BaLu2O4 [Pnma], at 300 K / r²SCAN / lattice thermal conductivity 7.0 W/(m K) / isotopically pure lattice thermal conductivity 7.0 W/(m K) / lattice thermal conductivity in 100 nm grains 4.6 W/(m K) / lattice thermal diffusivity 3.0 mm²/s / isochoric heat capacity 2.37 MJ/(m³ K) / heat capacity weighted anharmonic linewidth percent of frequency 2.1